Q: What does non-SCC DFTB (tight binding) give for fluorite-type SiO2 [Fm-3m]?
A: The energy relative to the C2 phase is 1569 meV/atom.